Formula  Symmetry  Functional  Remark  Result
LuBi2Pa3O12  C2/m  hybrid DFT (HSE06)  -  Young's modulus calculated with HSE06 209 GPa; G_HSE06 79 GPa; bulk modulus calculated with the HSE06 hybrid functional 199 GPa; acoustic impedance Z 55.9 MRayl
Rb2Li8Ca7B54F8  P4mm  r2SCAN+rVV10  -  density ρ 2.57 g/cc; energy relative to the most stable decomposition products 34 meV per atom; cohesive energy 5.70 eV atom⁻¹
Ag2AlBO4  P-42m  DFT (r2SCAN)  -  total magnetic moment per atom 0.00 μB per atom
LaScN2  P4/nmm  DFT (r2SCAN)  -  V/N 15.6 A^3/atom
YCu5S4  P21/c  r2SCAN+rVV10  -  theoretical energy band gap 1.17 eV
Cs2AgCu2BeF10  Cm  r2SCAN+U  the magnetic order is undecided  largest local moment 0.79 Bohr magnetons; magnetization 0.05 T; energy of the lowest non-ferromagnetic order relative to the ferromagnetic state -18 meV per magnetic atom
Cu5Si2S  Cmcm  DFT (r2SCAN)  -  formation enthalpy -0.06 eV atom⁻¹
LiAlH4  Pnc2  r2SCANh  -  H2 removal energy averaged over the entire H2 content 0.50 eV per molecule; total releasable H2 content by weight 10.62 %